compound  symmetry  case  theory  remark  substitution energy [eV]
monoclinic Ta₇Mo  P2/m  W dopant on a Ta site (site 2 of 4), 1 in every 28 substituted  HSE06 hybrid DFT  -  -0.07
orthorhombic Ca₃La₃Sn₄  Amm2  Zr dopant on a La site (site 1 of 2), 1 in every 9 substituted  DFT (PBEsol)  -  1.35
monoclinic Cu₂In₂Sb  C2/m  Li dopant on a Cu site, 1 in every 12 substituted  DFT-LDA  doubtful: it includes the strain energy of another functional's geometry  -1.12
orthorhombic Ag₃PSe₄  Pmn2₁  Si dopant on a P site, 1 in every 4 substituted  r2SCAN meta-GGA  -  -0.85
triclinic In₄Ga₃P₃Sb₄  P1  Al dopant on an In site (site 2 of 4), 1 in every 8 substituted  r2SCAN meta-GGA  -  -0.24
Hf4ZnGa  P4/mcc  Tl substituting for Ga, 1 in 4  PET-MAD-S 1.6 (machine-learned potential)  -  1.26
monoclinic Mn₃FeP₂  Pm  Cr dopant on a Fe site, 1 in every 4 substituted  PET-OMat-S (machine-learned potential)  -  0.60
A15 Ta₃Sn  -  As dopant on a Sn site, 1 in every 8 substituted  TM  doubtful: it includes the strain energy of another functional's geometry  -0.30
cubic TaCo₂  Fd-3m  Re dopant on a Co site, 1 in every 16 substituted  HSE06 hybrid DFT  doubtful: it includes the strain energy of another functional's geometry  -4.22
Zr2NiGe2  C2/m  Pd substituting for Ni, 1 in 6  r2SCAN meta-GGA  -  0.05
B1 SrO  -  vanadium dopant on a Sr site, 1 in every 16 substituted  HSE06 hybrid DFT  doubtful: it includes the strain energy of another functional's geometry  1.80
BaPt2Cd4  P42/mnm  Zn substituting for Cd, 1 in 16  DFT-LDA  doubtful: it includes the strain energy of another functional's geometry  0.07
cubic Ti₃Sn  Pm-3m  Lu dopant on a Sn site, 1 in every 8 substituted  PET-OMat-S (machine-learned potential)  -  2.20
Y2Sc2GaN5  R3m  Zr substituting for Sc (site 2 of 2), 1 in 6  vdW-DF3-opt1  doubtful: it includes the strain energy of another functional's geometry  -0.29
L12 Fe₃Pt  -  Ag dopant on a Fe site, 1 in every 24 substituted  HSE06 hybrid DFT  doubtful: the cells may differ in a second way, such as a distortion that only some of them made, so their differences needn't come from the stated change  -0.51
monoclinic Hf₂ZrTiSe₈  P2/m  vanadium dopant on a Hf site, 1 in every 6 substituted  r2SCAN+D3(BJ)  -  2.58